1. H-terminated Ge(111) (one H per top Ge atom) with 4.8 H per nm² replaced by Cl, reaction H(surface) + 1/2 Cl2(g) → Cl(surface) + 1/2 H2(g), periodic surface cell, 1.25 nm² in area: RPBE//r2SCAN+rVV10 (remark: r2SCAN+rVV10 missed its lab check on metals) average ΔE of reaction over the coverage range from zero to the present coverage -1.36 eV
2. Rh(111) surface carrying 8.0 adsorbed chlorine atoms per nm², with no termination before adsorption, reaction 1/2 Cl2(g) → Cl(surface), periodic surface cell, 0.75 nm² in area: rev-vdW-DF2//r2SCAN+rVV10 (remark: r2SCAN+rVV10 missed its lab check; r2SCAN+rVV10's magnetism here may be an artefact) average ΔE of reaction over the coverage range from zero to the present coverage -1.78 eV, mean energy of reaction for raising the coverage from 5.4 per nm² to this value -1.14 eV